Compound  Theory  Remark  Result
a single Bi adatom at a close-packed step of Au(100)  PBEsol  the same calculation in r2SCAN+rVV10 missed its lab check on barriers  activation energy for adatom hopping on the upper terrace 0.845 eV; ledge diffusion barrier, hopping at the foot of the step 0.412 eV; interlayer hopping barrier Ea, upper step edge → lower terrace 1.148 eV; saddle-point energy for hopping down the step relative to the terrace-diffusion saddle point 0.249 eV; step-edge exchange barrier for downward transport, referenced to the adatom at the upper edge 0.869 eV; Ehrlich-Schwoebel (ES) barrier, exchange mechanism, as descent saddle minus terrace saddle -0.031 eV
isolated Ru adatom at the A step of stepped Hf(0001) (square microfacet)  PBEsol  the same calculation in r2SCAN+rVV10 missed its lab check on barriers  activation energy for adatom hopping on the upper terrace 0.411 eV; ledge diffusion barrier, hopping at the foot of the step 0.875 eV; interlayer hopping barrier Ea, upper step edge → lower terrace 0.529 eV; saddle-point energy for hopping down the step relative to the terrace-diffusion saddle point -0.040 eV; step-edge exchange barrier for downward transport, referenced to the adatom at the upper edge 0.418 eV; Ehrlich-Schwoebel (ES) barrier, exchange mechanism, as descent saddle minus terrace saddle -0.151 eV
a single Hf adatom at a close-packed step of Ag(100)  r2SCAN+rVV10  this method missed its lab check on barriers; the adatom is metastable, as it's lower once it enters or rearranges the surface; it may sink or react before it hops  activation energy for adatom hopping on the upper terrace 0.728 eV; ledge diffusion barrier, hopping at the foot of the step 0.442 eV; interlayer hopping barrier Ea, upper step edge → lower terrace 1.172 eV; saddle-point energy for hopping down the step relative to the terrace-diffusion saddle point 0.625 eV; step-edge exchange barrier for downward transport, referenced to the adatom at the upper edge 0.199 eV; Ehrlich-Schwoebel (ES) barrier, exchange mechanism, as descent saddle minus terrace saddle -0.348 eV
isolated Ag adatom at the A step of stepped Ir(111) (square microfacet)  r2SCAN+rVV10  this method missed its lab check on barriers  activation energy for adatom hopping on the upper terrace 0.117 eV; ledge diffusion barrier, hopping at the foot of the step 0.375 eV; interlayer hopping barrier Ea, upper step edge → lower terrace 0.196 eV; saddle-point energy for hopping down the step relative to the terrace-diffusion saddle point 0.096 eV
a single Au adatom at an A step (with a square microfacet) of Rh(111)  r2SCAN+rVV10  this method missed its lab check on barriers; the slab's magnetism may be an artefact  activation energy for adatom hopping on the upper terrace 0.135 eV; ledge diffusion barrier, hopping at the foot of the step 0.403 eV; interlayer hopping barrier Ea, upper step edge → lower terrace 0.299 eV; saddle-point energy for hopping down the step relative to the terrace-diffusion saddle point 0.174 eV; step-edge exchange barrier for downward transport, referenced to the adatom at the upper edge 0.776 eV; Ehrlich-Schwoebel (ES) barrier, exchange mechanism, as descent saddle minus terrace saddle 0.651 eV
isolated Ni adatom at the A step of stepped Pt(111) (square microfacet)  RPBE  the same calculation in r2SCAN+rVV10 missed its lab check on barriers  activation energy for adatom hopping on the upper terrace 0.221 eV; ledge diffusion barrier, hopping at the foot of the step 0.664 eV; interlayer hopping barrier Ea, upper step edge → lower terrace 0.410 eV; saddle-point energy for hopping down the step relative to the terrace-diffusion saddle point 0.114 eV; step-edge exchange barrier for downward transport, referenced to the adatom at the upper edge 0.382 eV; Ehrlich-Schwoebel (ES) barrier, exchange mechanism, as descent saddle minus terrace saddle 0.086 eV
lone Ru adatom at an A step (square microfacet) of Ru(0001), with Ta at every third step-edge site  r2SCAN+rVV10  this method missed its lab check on barriers; the slab's magnetism may be an artefact; the added element's arrangement is assumed  activation energy for adatom hopping on the upper terrace 0.487 eV; interlayer hopping barrier Ea, upper step edge → lower terrace 1.029 eV; saddle-point energy for hopping down the step relative to the terrace-diffusion saddle point 0.436 eV
Al/Al(111), single adatom at a B-type step with alternating Al and Mg edge atoms  r2SCAN+rVV10  this method missed its lab check on barriers; the added element's arrangement is assumed  activation energy for adatom hopping on the upper terrace 0.081 eV; ledge diffusion barrier, hopping at the foot of the step 0.542 eV; interlayer hopping barrier Ea, upper step edge → lower terrace 0.788 eV; saddle-point energy for hopping down the step relative to the terrace-diffusion saddle point 0.747 eV; step-edge exchange barrier for downward transport, referenced to the adatom at the upper edge 0.026 eV; Ehrlich-Schwoebel (ES) barrier, exchange mechanism, as descent saddle minus terrace saddle -0.015 eV
isolated Cu adatom at the A step of stepped Zn(0001) (square microfacet)  RPBE  the same calculation in r2SCAN+rVV10 missed its lab check on barriers; the adatom is metastable, as it's lower once it enters or rearranges the surface  activation energy for adatom hopping on the upper terrace 0.013 eV; ledge diffusion barrier, hopping at the foot of the step 0.289 eV; interlayer hopping barrier Ea, upper step edge → lower terrace 0.013 eV; saddle-point energy for hopping down the step relative to the terrace-diffusion saddle point -0.033 eV; step-edge exchange barrier for downward transport, referenced to the adatom at the upper edge 0.013 eV; Ehrlich-Schwoebel (ES) barrier, exchange mechanism, as descent saddle minus terrace saddle -0.033 eV
isolated Ru(ads) at step B (triangular microfacet) of Mg(0001)  PBEsol  the same calculation in r2SCAN+rVV10 missed its lab check on barriers; the adatom is metastable, as it's lower once it enters or rearranges the surface; it may sink or react before it hops; functionals disagree on its spin  activation energy for adatom hopping on the upper terrace 0.060 eV; ledge diffusion barrier, hopping at the foot of the step 0.199 eV; step-edge exchange barrier for downward transport, referenced to the adatom at the upper edge 0.060 eV; Ehrlich-Schwoebel (ES) barrier, exchange mechanism, as descent saddle minus terrace saddle 0.000 eV
isolated Fe adatom at the A step of stepped Cu(111) (square microfacet)  RPBE  the same calculation in r2SCAN+rVV10 missed its lab check on barriers  activation energy for adatom hopping on the upper terrace 0.059 eV; ledge diffusion barrier, hopping at the foot of the step 0.272 eV; interlayer hopping barrier Ea, upper step edge → lower terrace 0.611 eV; saddle-point energy for hopping down the step relative to the terrace-diffusion saddle point 0.554 eV; step-edge exchange barrier for downward transport, referenced to the adatom at the upper edge 0.284 eV; Ehrlich-Schwoebel (ES) barrier, exchange mechanism, as descent saddle minus terrace saddle 0.227 eV
a single Sn adatom at a close-packed step of Ta(110)  r2SCAN+rVV10  this method missed its lab check on barriers; the program warned about an electronic state; the slab's magnetism may be an artefact  activation energy for adatom hopping on the upper terrace 0.245 eV; interlayer hopping barrier Ea, upper step edge → lower terrace 0.952 eV; saddle-point energy for hopping down the step relative to the terrace-diffusion saddle point 0.586 eV; step-edge exchange barrier for downward transport, referenced to the adatom at the upper edge 0.595 eV; Ehrlich-Schwoebel (ES) barrier, exchange mechanism, as descent saddle minus terrace saddle 0.229 eV